Simulation summary

hybrid DFT (HSE06) run on tetragonal CaPd2Au4(101) surface (I4/mmm, No. 139), 8.4 Å slab finished: work function = 4.8 eV
DFT (r2SCAN) run on tetragonal CrPt5(110) surface (P4/mmm, No. 123), 5.7 Å slab (remark: doubtful) finished: work function = 5.3 eV
DFT (r2SCAN) run on Hf2ZnN, (11-20) slab, ≈10-Å-thick layer with the outermost Zn substituted by Mg, indices in the ordered crystal's lattice basis finished: work function = 3.5 eV
MS1 run on SrPtAs, (11-20) slab, ≈11-Å-thick layer with the outermost Sr substituted by Na, indices in the ordered crystal's lattice basis finished: work function = 4.2 eV
DFT (r2SCAN) run on tetragonal Ru4Ir4Ni(001) surface (I4/mmm, No. 139), 5.6 Å slab finished: work function = 5.1 eV
vdW-DF-cx run on Ta2Nb2Mn (I4/mmm), (001) surface, 8.1 Å film finished: work function = 3.5 eV
WC run on tetragonal Hf2Pt2GaBi(110) surface (I-42d, No. 122), 4.5 Å slab finished: work function = 4.1 eV
DFT (PBEsol) run on hexagonal V2W(10-10) surface (P6_3/mmc, No. 194), 12.7 Å slab finished: work function = 4.6 eV